According to DFT-r2SCAN, an O atom (bonded to 2 Ga and 1 Zn; 2.65 Å from the defect) at an O vacancy (charge 0; the missing O was bonded to 2 Ga and 1 Zn; nearest metals Ga at 1.4 Å, Ga at 1.6 Å, Zn at 2.3 Å, Ga at 2.8 Å and Ga at 3.2 Å) in amorphous oxide of Ga and Zn in the atomic ratio 5:1 (remark: not checked against measurements; a learned potential made the glass; with the core hole its sign may differ) has an initial-state O 1s binding-energy shift (relative to its element's mean in the defect-free film) of -0.20 eV and an initial-state O 1s binding-energy shift (relative to the same atom without the defect) of -0.03 eV.
According to DFT-r2SCAN, an O atom (bonded to 4 In; 3.55 Å from the defect) at interstitial H (charge -1; as H on metal; nearest metals Ga at 1.6 Å, In at 2.3 Å, In at 3.0 Å, Ga at 3.4 Å and In at 3.5 Å) in amorphous oxide of In and Ga in the atomic ratio 3:1 (remark: not checked against measurements; a learned potential made the glass; usually not the lowest form at this charge; includes a lasting rearrangement of the glass; without the cell's charged background, about 0.2 eV higher per unit of positive charge; with the core hole its sign may differ) has an initial-state O 1s binding-energy shift (relative to its element's mean in the defect-free film) of 0.10 eV and an initial-state O 1s binding-energy shift (relative to the same atom without the defect) of -0.14 eV.
At the DFT-r2SCAN level, an O atom (bonded to 3 In and 1 Zn; 3.53 Å from the defect) at an O vacancy holding one H (charge +1; as H on metal; the missing O was bonded to 1 Ga and 3 Zn; nearest metals Ga at 1.8 Å, Zn at 2.1 Å, Zn at 2.4 Å, Zn at 2.5 Å and In at 3.2 Å) in amorphous mixed oxide of indium, gallium and zinc in the atomic proportions 3:2:1 (remark: not checked against measurements; a learned potential made the glass; without the cell's charged background, about 0.2 eV higher per unit of positive charge; with the core hole its sign may differ) shows an initial-state O 1s binding-energy shift (relative to its element's mean in the defect-free film) of -0.29 eV and an initial-state O 1s binding-energy shift (relative to the same atom without the defect) of 0.04 eV.
According to DFT-r2SCAN, an O atom (bonded to 3 Ga; 2.96 Å from the defect) at interstitial H (charge +1; as a hydroxyl; nearest metals Ga at 2.4 Å, In at 2.7 Å, Ga at 3.0 Å, Zn at 3.1 Å and Ga at 3.4 Å) in amorphous In-Ga-Zn oxide (In:Ga:Zn = 1:4:1) (remark: not checked against measurements; a learned potential made the glass; without the cell's charged background, about 0.2 eV higher per unit of positive charge; with the core hole its sign may differ) has an initial-state O 1s binding-energy shift (relative to its element's mean in the defect-free film) of -0.17 eV and an initial-state O 1s binding-energy shift (relative to the same atom without the defect) of 0.15 eV.
According to DFT-r2SCAN, an O atom (neighbours Ga at 2.00 Å (which has 6 O), Ga at 2.01 Å (5 O), In at 2.09 Å (4 O), In at 2.36 Å (6 O)) in amorphous oxide of In and Ga in the atomic ratio 1:1 (defect-free, quenched sample 6) (remark: not checked against measurements; a learned potential made the glass) has an initial-state O 1s binding-energy shift (relative to its element's mean in the defect-free film) of 0.10 eV.
At the DFT-r2SCAN level, an O atom (bonded to 1 In and 3 Ga; 2.94 Å from the defect) at an O vacancy holding two H (charge +2; as one H on metal and a hydroxyl; the missing O was bonded to 3 Ga; nearest metals Ga at 1.9 Å, Ga at 2.2 Å, Ga at 2.3 Å, In at 3.5 Å and Ga at 3.7 Å) in amorphous oxide of In and Ga in the atomic ratio 1:5 (remark: not checked against measurements; a learned potential made the glass; without the cell's charged background, about 0.2 eV higher per unit of positive charge; with the core hole its sign may differ) shows an initial-state O 1s binding-energy shift (relative to its element's mean in the defect-free film) of 0.56 eV and an initial-state O 1s binding-energy shift (relative to the same atom without the defect) of 0.03 eV.
At the DFT-r2SCAN level, an O atom (neighbours Ga at 1.90 Å (which has 4 O), Zn at 1.91 Å (4 O), In at 2.08 Å (5 O); 3.68 Å from the defect) at interstitial H (charge -1; as H on metal; nearest metals Zn at 1.7 Å, Ga at 1.8 Å, In at 2.6 Å, Ga at 3.0 Å and Zn at 3.0 Å) in amorphous mixed oxide of indium, gallium and zinc in the atomic proportions 2:1:3 (remark: not checked against measurements; a learned potential made the glass; usually not the lowest form at this charge; without the cell's charged background, about 0.2 eV higher per unit of positive charge; with the core hole its sign may differ) shows an initial-state O 1s binding-energy shift (relative to its element's mean in the defect-free film) of -0.41 eV and an initial-state O 1s binding-energy shift (relative to the same atom without the defect) of -0.33 eV.
At the DFT-r2SCAN level, an O atom (bonded to 1 In and 3 Ga; 2.64 Å from the defect) at interstitial H (charge +1; as a hydroxyl; nearest metals Ga at 2.3 Å, In at 2.6 Å, Ga at 2.8 Å, Ga at 2.8 Å and Ga at 2.9 Å) in amorphous mixed oxide of indium, gallium and zinc in the atomic proportions 1:2:1 (remark: not checked against measurements; a learned potential made the glass; without the cell's charged background, about 0.2 eV higher per unit of positive charge; with the core hole its sign may differ) shows an initial-state O 1s binding-energy shift (relative to its element's mean in the defect-free film) of 0.47 eV and an initial-state O 1s binding-energy shift (relative to the same atom without the defect) of 0.07 eV.